{"formula": "diamond cubic Si", "sg": "Fd-3m", "case": "Pt on Si's site, net spin 0 μB at charge +2 and 1 μB at charge +1", "xc": "HSE06 + one-dimensional multiphonon theory", "remark": "such values missed their lab check badly, and real capture can be far faster", "direct nonradiative multiphonon hole capture cross section at T = 300 K, initial charge state +1 [cm²]": 2.6e-16, "direct nonradiative multiphonon hole capture cross section at T = 150 K, initial charge state +1 [cm²]": 9e-17, "direct nonradiative multiphonon hole capture cross section at T = 450 K, initial charge state +1 [cm²]": 3.7e-16, "hole capture coefficient C_p at 300 K by direct multiphonon capture, initial charge state +1 [cm³/s]": 4e-09, "E_a(σ_p) near 300 K, q = +1 before capture [eV]": 0.03}
{"formula": "monoclinic HfO2", "sg": "P21/c", "case": "Au_i center, total spin moment of 1 μB in the 0 charge state and 0 μB in the -1 charge state", "xc": "DD-r2SCAN + one-dimensional multiphonon theory with HSE06 coupling", "remark": "one charge is never the lowest (negative U); one vibration describes it poorly; depends on where the coupling is taken; such values missed their lab check badly, and real capture can be far faster", "direct non-radiative multiphonon capture cross-section for electrons at 300 K, defect initially in charge state 0 [cm²]": 7.5e-20}